Simulation summary

Compound & Symmetry & Case & Theory & Result \\
\hline
In2Au3As5 & R3m & - & HSE & average DOS within approximately ±0.2 eV of the Fermi level 0.454 states/eV per atom \\
Lu3LiAl2 & P4/mmm & - & GGA-PBEsol & average DOS within approximately ±0.2 eV of the Fermi level 0.471 states/eV per atom; isotropic shear modulus μ (Hill approximation) 35.27 GPa; E_VRH 86.37 GPa; elastic stiffness c11 79.96 GPa; elastic stiffness c12 37.53 GPa; elastic stiffness c13 43.05 GPa \\
TiZr2Zn3 & P4/mmm & - & r²SCAN & average DOS within approximately ±0.2 eV of the Fermi level 0.303 states/eV per atom \\
La2Ag2O5 & C2/m & -1.5% biaxial strain in the (100) plane & MS0 & average DOS within approximately ±0.2 eV of the Fermi level 0.263 states/eV per atom \\
Y4In3GaSe2 & Pm & +2.4% [010] uniaxial strain & GGA-PBEsol & average DOS within approximately ±0.2 eV of the Fermi level 0.241 states/eV per atom; strain energy per atom 4.168 meV per atom; axial stress under uniaxial loading (tensile positive) 2.327 GPa \\
IrPt3 & Pm-3m & at the lattice parameters of IrRh3 & BLYP & average DOS within approximately ±0.2 eV of the Fermi level 1.332 states/eV per atom \\
IrIn2 & C2/m & (001) in-plane biaxial strain of +3% & r²SCAN & average DOS within approximately ±0.2 eV of the Fermi level 0.458 states/eV per atom; mean in-plane normal stress in the tension-positive convention 2.547 GPa \\
Mg4Zn3Ga & P4/mmm & - & r²SCAN+SOC & average DOS within approximately ±0.2 eV of the Fermi level 0.317 states/eV per atom \\
infinite-layer SrCuO2 & P4/mmm & under biaxial strain of +1.6% in the (001) plane, other dimensions fixed & optPBE-vdW & average DOS within approximately ±0.2 eV of the Fermi level 0.201 states/eV per atom; Fermi velocity averaged over the Fermi surface 6.252 10⁵ m/s; strain energy per atom 6.830 meV per atom; mean in-plane normal stress in the tension-positive convention 5.075 GPa \\
Ca2Rh & I4/mcm & - & HISS+SOC & average DOS within approximately ±0.2 eV of the Fermi level 0.444 states/eV per atom \\
Zr5TaAu2 & P-4m2 & - & HSE & average DOS within approximately ±0.2 eV of the Fermi level 0.576 states/eV per atom; isotropic shear modulus μ (Hill approximation) 75.37 GPa; E_VRH 191.4 GPa; elastic stiffness c11 264.8 GPa; elastic stiffness c12 69.40 GPa; elastic stiffness c13 73.94 GPa \\
SrCd2Sn2 & I4/mmm & - & WC & average DOS within approximately ±0.2 eV of the Fermi level 0.433 states/eV per atom \\
NbZn2Ga & P4/mmm & -0.75% [100] uniaxial strain & GGA-PBEsol & average DOS within approximately ±0.2 eV of the Fermi level 0.214 states/eV per atom; Fermi velocity averaged over the Fermi surface 7.481 10⁵ m/s; strain energy per atom 0.543 meV per atom; axial stress under uniaxial loading (tensile positive) -1.532 GPa \\
half-Heusler MnCoTe & - & +1.5% [111] uniaxial strain & LDA & average DOS within approximately ±0.2 eV of the Fermi level 0.473 states/eV per atom; Fermi velocity averaged over the Fermi surface 4.051 10⁵ m/s; spin polarisation near the Fermi level 99.98 %; maximum spin magnetic moment on a single atom 3.345 μ_B \\
Nb2AlC & R3m & - & GGA-PBEsol & average DOS within approximately ±0.2 eV of the Fermi level 0.387 states/eV per atom; Fermi velocity averaged over the Fermi surface 4.873 10⁵ m/s \\
Y2Ir2Cd & Immm & - & HSE & average DOS within approximately ±0.2 eV of the Fermi level 0.343 states/eV per atom \\